DFT results

an extra Ta atom in amorphous Ta39Al14N47, relaxed from the largest voids, mean over sites | r²SCAN (remark: a learned potential made the glass) | Bader effective charge of Ta at its stable site, positive for electron loss: 1.55 e | V_Bader(Ta) at the energy minimum: 13.7 Å³ | local magnetic moment of Ta in the relaxed position: 0 μ_B | d_min(Ta–X) at rest, X = any neighbouring atom: 2.06 angstrom
pristine Ta(110), surface Ta atom (bonded to H and 10 Ta; level with the adsorbate-free surface's top heavy atom; one of 4 alike) beside the adsorbed product of the step SiH3* → SiH2* + H* (earlier: SiH4 dissociates at its bond to H), coverage 0.81 per nm² | r²SCAN on r²SCAN+rVV10 geometries (remark: the product may have lower forms) | Bader effective charge of tantalum in the ground state: 0.06 e | Bader atomic charge q(Ta) in the core-hole final state, hole charge counted: -0.63 e | initial-state ΔBE(Ta 4f7/2) range across like atoms (max − min): 0.22 eV
NbN [P-6m2], Ta on Nb's site | r²SCAN | partial charge on tantalum from Bader analysis: 1.75 e | local magnetic moment on Ta: 0 μ_B | Ω_rel: -0.1 Å³ | nearest Ta–N separation: 2.21 angstrom
distorted form of the adsorbate-free c-TaN(100) surface, surface Ta atom (bonded to 5 N, and to S of the adsorbate; 0.1 Å below the adsorbate-free surface's top heavy atom) beside reacted SF4 (split into S (on Ta) and 4 × F (on Ta)), coverage 0.65 per nm² | r²SCAN on r²SCAN+rVV10 geometries (remark: the thin slab distorts; the surface is metastable, as it has a lower form; other products may be lower) | Bader effective charge of tantalum in the ground state: 2.18 e | Bader atomic charge q(Ta) in the core-hole final state, hole charge counted: 1.76 e
Ta_i in amorphous Al2O3, charge 0, mean over cells | r²SCAN (remark: a learned potential made the glass) | Q_Bader(Ta) at the initial minimum of the migration path: 0.73 e | total magnetic moment in the initial state of migration: 1 μ_B | NN distance of Ta (initial state, IS, of the migration path): 1.95 angstrom | glass strain energy at the initial minimum of the migration path: 10.55 eV
OH-terminated amorphous Ta2O5 (4.7 OH nm⁻²), surface Ta atom (bonded to 5 O, and to N of the adsorbate; 3.7 Å below the adsorbate-free surface's top heavy atom) beside the adsorbed product of the step O-Ti(NMe2)3* + H2O → O-Ti(NMe2)2(OH)* + HNMe2 (earlier: Ti(NMe2)4 binds at O-H and loses NMe2 as HNMe2), coverage 0.79 per nm² | r²SCAN on r²SCAN+rVV10 geometries (remark: one small patch, and a learned potential made the glass; the surface is metastable, as it has a lower form; the product may have lower forms) | Bader effective charge of tantalum in the ground state: 2.92 e | Bader atomic charge q(Ta) in the core-hole final state, hole charge counted: 2.77 e
dinickel silicide [Pnma, No. 62], tantalum diffusion via vacancies, on Ni's site, paired with a vacancy of Ni, axes b < a < c | r²SCAN | QB(Ta, TS) from Bader charge analysis: 1.09 e | μ(Ta) at the transition state: 0 μ_B | transition-state relaxation volume: 9.3 Å³ | closest Ta-Si contact in the saddle-point configuration: 2.48 angstrom | closest Ta-Ni contact in the saddle-point configuration: 2.53 angstrom
purple plague [Fm-3m, No. 225], tantalum substituting for gold | r²SCAN | partial charge on tantalum from Bader analysis: -1.76 e | local magnetic moment on Ta: 0 μ_B | Ω_rel: 7.2 Å³ | nearest Ta–Al separation: 2.65 angstrom
hydroxylated m-HfO2(001) slab with 7.6 bridge-bonded OH per nm² of surface, Ta atom (in C12H29N3Ta; bonded to 3 N, and to 3 O of the surface) of the adsorbed product of the step O-H* + Ta(NtBu)(NEt2)3 → O-Ta(NtBu)(NEt2)2* + HNEt2, coverage 0.95 per nm² | r²SCAN on r²SCAN+rVV10 geometries (remark: the product may have lower forms) | Bader effective charge of tantalum in the ground state: 2.55 e | Bader atomic charge q(Ta) in the core-hole final state, hole charge counted: 2.36 e | core-hole-induced increase in the adsorbate's Bader electron count (overestimates CT): 0.30
monoclinic zirconia, chlorine–tantalum complex (Cl_O–Ta_Zr), charge -2, on the O site with 3 Zr at 2.05 to 2.16 Å, atom: Ta with 5 O at 2.02 to 2.22 Å, 1 Cl at 2.46 Å and 1 Zr at 2.71 Å, part of the defect | r²SCAN | ground-state partial charge on tantalum from Bader analysis: 1.77 e